DFT results

tetragonal Cs2SrV4O12 [P4/mmm, #123]
functional: r²SCAN
F_vib(50 K): 66 meV atom⁻¹
F_vib(100 K): 63 meV atom⁻¹
F_vib(200 K): 48 meV atom⁻¹
F_vib(298 K): 25 meV atom⁻¹
F_vib(600 K): -81 meV atom⁻¹
F_vib(1000 K): -276 meV atom⁻¹

KH3Cl4 [R-3c]
functional: r²SCAN
F_vib(50 K): 87 meV atom⁻¹
F_vib(100 K): 81 meV atom⁻¹
F_vib(200 K): 61 meV atom⁻¹
F_vib(298 K): 32 meV atom⁻¹
F_vib(600 K): -92 meV atom⁻¹
F_vib(1000 K): -307 meV atom⁻¹

orthorhombic Y3GaS6 [Cmc21, #36]
functional: r²SCAN
F_vib(50 K): 38 meV atom⁻¹
F_vib(100 K): 35 meV atom⁻¹
F_vib(200 K): 20 meV atom⁻¹
F_vib(298 K): -6 meV atom⁻¹
F_vib(600 K): -126 meV atom⁻¹
F_vib(1000 K): -343 meV atom⁻¹

monoclinic RbUO3Cl [P21/m, #11]
functional: r²SCAN
F_vib(50 K): 47 meV atom⁻¹
F_vib(100 K): 43 meV atom⁻¹
F_vib(200 K): 24 meV atom⁻¹
F_vib(298 K): -5 meV atom⁻¹
F_vib(600 K): -130 meV atom⁻¹
F_vib(1000 K): -354 meV atom⁻¹

orthorhombic Sr3SiO [Pnma, #62]
functional: r2SCAN+rVV10
F_vib(50 K): 31 meV atom⁻¹
F_vib(100 K): 26 meV atom⁻¹
F_vib(200 K): 6 meV atom⁻¹
F_vib(298 K): -26 meV atom⁻¹
F_vib(600 K): -164 meV atom⁻¹
F_vib(1000 K): -407 meV atom⁻¹

trigonal LaZrSbO6 [P312, #149]
functional: r²SCAN
F_vib(50 K): 64 meV atom⁻¹
F_vib(100 K): 62 meV atom⁻¹
F_vib(200 K): 52 meV atom⁻¹
F_vib(298 K): 35 meV atom⁻¹
F_vib(600 K): -55 meV atom⁻¹
F_vib(1000 K): -229 meV atom⁻¹

cubic Zn8TeSe7 [F-43m, #216]
functional: r²SCAN
F_vib(50 K): 27 meV atom⁻¹
F_vib(100 K): 22 meV atom⁻¹
F_vib(200 K): 0.0 meV atom⁻¹
F_vib(298 K): -33 meV atom⁻¹
F_vib(600 K): -177 meV atom⁻¹
F_vib(1000 K): -428 meV atom⁻¹

CaBe2Ge2-type UCo2P2
functional: r²SCAN
F_vib(50 K): 43 meV atom⁻¹
F_vib(100 K): 41 meV atom⁻¹
F_vib(200 K): 28 meV atom⁻¹
F_vib(298 K): 5 meV atom⁻¹
F_vib(600 K): -106 meV atom⁻¹
F_vib(1000 K): -311 meV atom⁻¹

orthorhombic Mg2PdO4 [Imma, #74]
functional: r²SCAN
F_vib(50 K): 76 meV atom⁻¹
F_vib(100 K): 75 meV atom⁻¹
F_vib(200 K): 70 meV atom⁻¹
F_vib(298 K): 58 meV atom⁻¹
F_vib(600 K): -12 meV atom⁻¹
F_vib(1000 K): -159 meV atom⁻¹

hexagonal Ba4Al5 [P63/mmc, #194]
functional: r²SCAN
F_vib(50 K): 25 meV atom⁻¹
F_vib(100 K): 20 meV atom⁻¹
F_vib(200 K): -5 meV atom⁻¹
F_vib(298 K): -40 meV atom⁻¹
F_vib(600 K): -192 meV atom⁻¹
F_vib(1000 K): -453 meV atom⁻¹

triclinic MnVF6 [P-1, #2]
functional: r2SCAN+U
F_vib(50 K): 52 meV atom⁻¹
F_vib(100 K): 49 meV atom⁻¹
F_vib(200 K): 37 meV atom⁻¹
F_vib(298 K): 15 meV atom⁻¹
F_vib(600 K): -90 meV atom⁻¹
F_vib(1000 K): -286 meV atom⁻¹

Rb2Ni3S4 [Fmmm]
functional: r²SCAN
F_vib(50 K): 37 meV atom⁻¹
F_vib(100 K): 32 meV atom⁻¹
F_vib(200 K): 14 meV atom⁻¹
F_vib(298 K): -14 meV atom⁻¹
F_vib(600 K): -144 meV atom⁻¹
F_vib(1000 K): -373 meV atom⁻¹

tetragonal LiZnPSe4 [I-4, #82]
functional: r2SCAN+rVV10
F_vib(50 K): 36 meV atom⁻¹
F_vib(100 K): 32 meV atom⁻¹
F_vib(200 K): 12 meV atom⁻¹
F_vib(298 K): -18 meV atom⁻¹
F_vib(600 K): -152 meV atom⁻¹
F_vib(1000 K): -387 meV atom⁻¹

hexagonal Ba2La3Si3O12F [P63/m, #176]
functional: r²SCAN
F_vib(50 K): 70 meV atom⁻¹
F_vib(100 K): 67 meV atom⁻¹
F_vib(200 K): 56 meV atom⁻¹
F_vib(298 K): 37 meV atom⁻¹
F_vib(600 K): -55 meV atom⁻¹
F_vib(1000 K): -233 meV atom⁻¹

KNaZnP2O7 [P21/c]
functional: r²SCAN
F_vib(50 K): 82 meV atom⁻¹
F_vib(100 K): 80 meV atom⁻¹
F_vib(200 K): 69 meV atom⁻¹
F_vib(298 K): 51 meV atom⁻¹
F_vib(600 K): -36 meV atom⁻¹
F_vib(1000 K): -205 meV atom⁻¹

CaCu5-type YFe5 [P6/mmm]
functional: r²SCAN
F_vib(50 K): 33 meV atom⁻¹
F_vib(100 K): 30 meV atom⁻¹
F_vib(200 K): 13 meV atom⁻¹
F_vib(298 K): -15 meV atom⁻¹
F_vib(600 K): -142 meV atom⁻¹
F_vib(1000 K): -370 meV atom⁻¹